First-principles data

Σ9 (221)[1-10] symmetric tilt grain boundary in bcc Fe; r2SCAN meta-GGA (remark: not checked against measurements; r2SCAN probably overstates its magnetism); work of separation to the crystal's plain, relaxed faces 3.91 J/m²
CSL Σ3 asymmetric tilt grain boundary (11$\bar{1}$)/($\bar{1}$$\bar{1}$5), common axis [1$\bar{1}$0], in fcc aluminum; r2SCAN meta-GGA (remark: not checked against measurements); work of separation to the crystal's plain, relaxed faces 1.56 J/m²; work of cleaving the perfect crystal on the boundary's planes 2.08 J/m²
(10$\bar{1}$5) symmetric tilt boundary about the [1$\bar{2}$10] axis in hexagonal close-packed Os; r2SCAN meta-GGA (remark: not checked against measurements); work of separation to the crystal's plain, relaxed faces 5.20 J/m²; work of cleaving the perfect crystal on the boundary's planes 7.47 J/m²
the Σ11 (441)/(-2-25)[1-10] asymmetric tilt grain boundary in rock-salt MgO; r2SCAN meta-GGA (remark: not checked against measurements); work of separation to the crystal's plain, relaxed faces 3.82 J/m²; work of cleaving the perfect crystal on the boundary's planes 6.49 J/m²
Σ11 (7 7 10)/(1 1 14)[1-10] asymmetric tilt grain boundary in bcc W; r2SCAN meta-GGA (remark: not checked against measurements); work of separation to the crystal's plain, relaxed faces 5.36 J/m²; work of cleaving the perfect crystal on the boundary's planes 8.14 J/m²
(311) TB in β-Ga$_2$O$_3$; r2SCAN meta-GGA (remark: not checked against measurements; a lower structure may exist); work of separation to the crystal's plain, relaxed faces 1.78 J/m²
the (10-12)[1-210] symmetric tilt grain boundary in AlB2-type TiB2; r2SCAN meta-GGA (remark: not checked against measurements); work of separation to the crystal's plain, relaxed faces 4.15 J/m²; work of cleaving the perfect crystal on the boundary's planes 7.61 J/m²
WC-type WC (21$\bar{3}$3) twin boundary; r2SCAN meta-GGA (remark: not checked against measurements); work of separation to the crystal's plain, relaxed faces 4.68 J/m²; work of cleaving the perfect crystal on the boundary's planes 8.54 J/m²
Σ29 (520)[001] symmetric tilt grain boundary in diamond-cubic C; r2SCAN meta-GGA (remark: not checked against measurements); work of separation to the crystal's plain, relaxed faces 9.69 J/m²; work of cleaving the perfect crystal on the boundary's planes 13.10 J/m²
the Σ9 (11 11 -1)/(-1-11)[1-10] asymmetric tilt grain boundary in fcc Ir; r2SCAN meta-GGA (remark: not checked against measurements); work of separation to the crystal's plain, relaxed faces 4.16 J/m²; work of cleaving the perfect crystal on the boundary's planes 5.66 J/m²
fcc Rh Σ9 (11 11 $\bar{1}$)/($\bar{1}$$\bar{1}$1) [1$\bar{1}$0] asymmetric tilt GB; r2SCAN meta-GGA (remark: not checked against measurements); work of separation to the crystal's plain, relaxed faces 3.58 J/m²; work of cleaving the perfect crystal on the boundary's planes 4.88 J/m²
the (11-28)[1-100] symmetric tilt grain boundary in hcp Zr; r2SCAN meta-GGA (remark: not checked against measurements; r2SCAN puts another bulk phase lower; may depend on the cell's size; the boundary is a wide layer); work of separation to the crystal's plain, relaxed faces 3.16 J/m²
(22$\bar{4}$1) twin interface in TaN (WC type); r2SCAN meta-GGA (remark: not checked against measurements); work of separation to the crystal's plain, relaxed faces 3.73 J/m²; work of cleaving the perfect crystal on the boundary's planes 6.84 J/m²
monoclinic ZrO$_2$ with a ($\bar{1}$21) twin boundary; r2SCAN meta-GGA (remark: not checked against measurements; a lower structure may exist); work of separation to the crystal's plain, relaxed faces 2.00 J/m²
the (111)[1-10] symmetric tilt grain boundary in rutile TiO2; r2SCAN meta-GGA (remark: not checked against measurements; may depend on the cell's size); work of separation to the crystal's plain, relaxed faces 2.74 J/m²
Σ33 [11$\bar{2}$](714) symmetric tilt CSL boundary in BCC Ta; r2SCAN meta-GGA (remark: not checked against measurements; may depend on the cell's size); work of separation to the crystal's plain, relaxed faces 4.17 J/m²